{"compound": "HgBe₂P₂(01-11) slab", "space_group": "P-3m1", "method": "r2SCAN+rVV10", "remark": "perhaps lowered by a distortion", "γ_surf [J/m^2]": 0.55}
{"compound": "Au₇Pd₅", "space_group": "C2/m", "method": "DFT-r2SCAN", "shear modulus of elasticity [GPa]": 44, "modulus of elasticity [GPa]": 121}